TaO(C2O4)(OH)3²⁻ ion in water solution, distorted octahedral, singlet, ligand bound by 2 carboxyl O; ligand, in any protonation state: oxalate
functional: B3LYP-D4/C-PCM with no outer waters
O-H bond length of the most positive H: 0.968 Å
zero-point energy: 175.3 kJ/mol
coordination number of Ta: 6

HfO2 with an interfacial layer of SiO2 on Si0.75Ge0.25(001) strained to match silicon, Si dangling bond (backed by one Ge, one O and one Si) with added O (charge -1; 0.3 Å into the amorphous SiO2 from the Si0.75Ge0.25/SiO2 interface at the channel's upper face; nearest its centre are O at 0.8 Å, Si at 0.8 Å and O at 2.0 Å) in a stack
functional: PBEsol on HSE06 geometries
remark: atoms' shifts narrowly missed their lab check; one small model of the interface; the alloy is an ordered stand-in
initial-state Si 2p binding-energy shift caused by the defect (one atom 0.8 Å from the defect's centre): 0.09 eV
initial-state O 1s binding-energy shift caused by the defect (one atom 2.0 Å from the defect's centre): -0.49 eV
initial-state Si 2p binding-energy shift caused by the defect (one atom 2.4 Å from the defect's centre): -0.38 eV
initial-state O 1s binding-energy shift caused by the defect (one atom 2.8 Å from the defect's centre): -1.45 eV
initial-state Ge 2p binding-energy shift caused by the defect (one atom 2.8 Å from the defect's centre): -0.15 eV
initial-state Si 2p binding-energy shift caused by the defect (one atom 2.9 Å from the defect's centre): -0.06 eV

the reactant complex of the gas-phase abstraction MoH2(EtCp)2 + CH3 → MoH2(cyclo[C(CHCH3)CHCHCHCH])(EtCp) + CH4, doublet
functional: PBE0-D3(BJ)//ωB97X-D3(BJ)
remark: not checked against measurements
enthalpy at 298 K relative to the separated reactants: -5.3 kJ/mol

dissociation of adsorbed SiHCl3 into SiHCl2* and Cl* on Si-terminated TiSi2(111) (C54 structure) bearing 10.3 Cl atoms per nm², surface cell area 1.36 nm²
functional: harmonic transition-state theory on optB88-vdW//rev-vdW-DF2
remark: the same calculation in rev-vdW-DF2 missed its lab check on clean surfaces' barriers; the surface itself rearranges; the layer rearranges into a lower form than its reference; the layer has a lower arrangement that the search missed; counts from the reactant's rearranged layer; the top may be too high, as its layer is in a higher form than the reactant's; may include a further rebuilding of the surface
log10 of the forward rate constant in s⁻¹ (200 °C): -13.0
log10 of the forward rate constant in s⁻¹ (300 °C): -8.8
log10 of the forward rate constant in s⁻¹ (400 °C): -5.8

clean CoSi2(111) (Si-Co-Si trilayer at the surface) after uptake of 3.6 I/nm², 1.10 nm² surface cell
functional: r2SCAN+rVV10
remark: from a provisional projection
mean I-Co ICOHP (added I bonded to 1 Co and 1 Si): -1.17 eV
mean I-Co bond order ICOBI (added I bonded to 1 Co and 1 Si): 0.26
mean I-Si ICOHP (added I bonded to 1 Co and 1 Si): -3.33 eV
mean I-Si bond order ICOBI (added I bonded to 1 Co and 1 Si): 0.56

the reaction HCHO* → CH2* + O* on Mo(110) precovered with 12.5 CO per nm², 1.12 nm² cell
functional: harmonic transition-state theory on r2SCAN+rVV10//rev-vdW-DF2
remark: the same calculation in rev-vdW-DF2 missed its lab check on clean surfaces' barriers; any barrier to entering the layer is left out
log10 of the reaction probability per collision from the gas (300 °C, if the layer doesn't block it): -0.3

(100) surface of β-ZrF4 with one ZrF4 unit added, reaction Zr* + 4 F* + 4 HI(g) → ZrI4(g) + 4 HF(g) at the added Zr atom (originally bonded to 6 F), 1.54 nm² surface cell
functional: rev-vdW-DF2//r2SCAN+rVV10
remark: r2SCAN+rVV10 missed its lab check on which materials etch
overall reaction energy per atom removed: 2.66 eV

non-crystalline In–Ga–Zn oxide with [In]:[Ga]:[Zn] = 5:1:3, Ga atom (bonded to 5 O; 3.67 Å from the defect) at an O vacancy holding one H (charge -1; as H on metal; the missing O was bonded to 3 In and 1 Zn; nearest metals In at 1.6 Å, In at 2.0 Å, Zn at 2.1 Å, In at 2.7 Å and In at 3.4 Å)
functional: r2SCAN
remark: such values missed their lab check; a learned potential made the glass; it may ionize in a larger cell; metals trap two of the electrons, and in HSE06 such forms are almost never as stable as charge +1
quadrupole coupling C_Q of ⁷¹Ga: -24.8 MHz
field-gradient asymmetry η: 0.37

In vacancy close to the interface between Al2O3 and the cation-terminated (001) surface of In0.5Ga0.5As, 6.4 Å into the In0.5Ga0.5As from interface 2, the lower cation-terminated (001) face of In0.5Ga0.5As against Al2O3, at a site bonded to 4 As
functional: HISS
remark: one site in one model; a metastable level in HSE06; the same calculation in HSE06 missed its lab check
transition level above valence band of In0.5Ga0.5As (-1/-2): 0.41 eV

oxidation of the Si–Si bond in the silicon cluster model Si(SiH3)2F-SiH3 by ClO⁻ in aqueous solution, stepwise oxidation mechanism, 3 additional explicit waters, etchant concentration 1 mol/L
functional: r2SCAN-D4/SMD//B3LYP-D4
remark: this method missed its lab check; the change with temperature is unreliable; rough, as its top isn't a saddle; only the oxidant's O transfer was searched, and its Cl transfer may be much faster
log10 of the Eyring rate per bond in s⁻¹ (80 °C, 1 mol/L of etchant): 6.0

hydrolytic W–N bond scission by H2O in aqueous solution (oxidised tungsten nitride surface modelled as a WO2(OH)-NHWO2OH cluster), microsolvated by 3 additional waters, hydrolysis in pure water
functional: ωB97M-V/SMD//B3LYP-D4
remark: this method missed its lab check; includes the metal's uptake of water; the metal may hold too few waters; forms with a further bridge, which can be much lower, were left out
electronic energy of the reactant complex relative to the separated reactants: -130.3 kJ/mol
electronic energy of the transition state relative to the separated reactants (W-N breaks): -97.3 kJ/mol
electronic energy of the product complex relative to the separated reactants: -175.7 kJ/mol

a shorted capacitor of polar (Pca21) Hf0.5Zr0.5O2 (001) between Ag(111) electrodes, 8 cation planes thick, ordered alloy, fcc Ag strained to fit the film, abrupt single-domain model, polarization counted from cubic fluorite
functional: r2SCAN+rVV10
remark: not checked against measurements
out-of-plane electric field in the film (negative if it opposes the polarization): 3.3 MV/cm

N at a subsurface interstitial site of Ru(10-10), weakest-bound of 7 N_ads per cell (10.1 nm⁻²) taken to its lowest-energy N_sub site ≤ 2.15 Å deep, the rest remaining N_ads
functional: RPBE on rescaled rev-vdW-DF2 geometries
remark: the same calculation in rev-vdW-DF2 missed its lab check on pure metals; metastable, as a structure with another adatom moved lies lower; reference state: metastable, as a structure with two adatoms bonded lies lower
energy relative to N on the surface: 0.56 eV

the reaction Pt(CH3)2(CO)2* → Pt(CH3)2(CO)* + CO* on Si-terminated PtSi(011) (axes b < a < c) precovered with 15.8 Si per nm², 1.58 nm² cell
functional: optB88-vdW//rev-vdW-DF2
remark: the same calculation in rev-vdW-DF2 missed its lab check on clean surfaces' barriers; the surface itself rearranges; the search may have missed a lower arrangement of the layer
activation barrier from the adsorbed reactant: 0.49 eV
energy of the transition state relative to the gas-phase reactant: -0.84 eV
energy of the transition state less that on the clean surface, both relative to the gas: -0.01 eV

bare Al(111) surface, N atom (bonded to 2 C and Si, and to Al of the surface) of intact adsorbed SiMe2(NMe2)2, surface concentration Γ = 0.91 nm⁻²
functional: r2SCAN+rVV10
bond length N-C: 1.49 Å
bond length N-Si: 1.85 Å
bond length N-Al (to the surface): 2.18 Å
height above the adsorbate-free surface's top heavy atom: 2.9 Å

α-quartz SiO2(10-10) bearing 7.6 vicinal Si-OH per nm², Cl atom (bonded to Al; accepting an H bond from O) of intact adsorbed AlMe2Cl, surface concentration Γ = 0.76 nm⁻²
functional: PBEsol ΔSCF on r2SCAN+rVV10 geometries
remark: not checked against measurements
core-level Cl 2p3/2 binding-energy shift (relative to Cl bonded to Al in gaseous AlMe2Cl): -0.96 eV